| crystal | space group | theory | remark | formation enthalpy [eV per atom] |
|---|---|---|---|---|
| CaCu2Sn2 | C2/m, #12 | HSE06 | - | -0.35 |
| Mo4S3SeTe4 | P3m1, #156 | rVV10 | - | -0.46 |
| KNaAg2Se2 | P-3m1, #164 | HSE06 | - | -0.76 |
| MgHgZnTe3 | Pmm2, #25 | HSE06 | doubtful: it includes the strain energy of another functional's geometry | -0.63 |
| BaPdF6 | Fm-3m, #225 | LDA | doubtful: it includes the strain energy of another functional's geometry | -2.43 |
| Li5PS | P4/mmm, #123 | PET-OMat-S (machine-learned potential) | - | -0.95 |
| Mg5Sc3 | I4/mmm | HSE06 | doubtful: it includes the strain energy of another functional's geometry | -0.03 |
| Ti3O | Cmcm, #63 | r²SCAN | - | -1.27 |